Simulation summary

1. potassium tantalum bismuth oxide K3Ta2BiO9 (space group P-3m1), Zr-for-Ta substitution, on 1 of 4 sublattice sites: HSE06 hybrid DFT (remark: doubtful) net spin moment of the cell 1 μB
2. orthorhombic LaGaO3 (space group Pnma), Eu substituting for La, 1 in 8: r2SCAN meta-GGA net spin moment of the cell 6 μB, largest spin moment on one atom 5.908 μB